We ran PBEsol on BaAuZnIn in R3m and found that its resistivity times mean free path, ρλ (mean over directions) is 16.54 10⁻¹⁶ Ω m², its resistivity times mean free path, ρλ (in the basal plane) is 14.86 10⁻¹⁶ Ω m², its resistivity times mean free path, ρλ (along c) is 21.39 10⁻¹⁶ Ω m², its Poisson's ratio (Hill average) is 0.328, its longitudinal speed of sound in a polycrystal is 3.044 km/s and its transverse speed of sound in a polycrystal is 1.539 km/s.